First-principles data

Q: What does r2SCAN give for Ga<sub>6</sub>InAlSb<sub>6</sub>As<sub>2</sub> (Imm2, no. 44)?
A: The longest distance from Sb to its first shell of neighbours is 2.733 Å.

Task: estimate the PBE+D3(BJ) result for SbSBr (Pnma) (+0.75% biaxial strain in the (001) plane).
Answer: longest distance from Sb to its first shell of neighbours 2.940 Å and strain normal to the (001) plane -0.749 %

Q: What does r2SCAN give for Ge<sub>2</sub>Sb<sub>2</sub>Se<sub>2</sub>Te<sub>3</sub> (Cm, no. 8) (+0.5% uniaxial deformation along [100])?
A: The longest distance from Sb to its first shell of neighbours is 3.325 Å and the mean transverse strain is -0.034 %.

Task: estimate the PBE result for In<sub>4</sub>P<sub>2</sub>AsSb (Pmm2, no. 25) (+2.25% uniaxial deformation along [010]).
Answer: longest distance from Sb to its first shell of neighbours 2.823 Å and mean transverse strain -0.631 %

Q: What does PBEsol give for GaInPSb (Pmm2, no. 25) (-2.4% (100) biaxial strain)?
A: The longest distance from Sb to its first shell of neighbours is 2.737 Å and the strain normal to the (100) plane is 1.805 %.

Q: What does rev-vdW-DF2 give for SnGeSb<sub>4</sub>Te<sub>8</sub> (C2/m, no. 12) (-1% (100) biaxial strain)?
A: The longest distance from Sb to its first shell of neighbours is 3.224 Å and the strain normal to the (100) plane is 1.124 %.

Q: What does PBEsol give for GaIn<sub>3</sub>AsSb<sub>3</sub> (Pmm2, no. 25) (+1.6% uniaxial deformation along [010])?
A: The longest distance from Sb to its first shell of neighbours is 2.804 Å and the mean transverse strain is -0.483 %.

Q: What does PBE give for Sn<sub>2</sub>Ni<sub>3</sub>Sb<sub>2</sub> (C2/m, no. 12) (+1% uniaxial deformation along [001])?
A: The longest distance from Sb to its first shell of neighbours is 2.773 Å and the mean transverse strain is -0.316 %.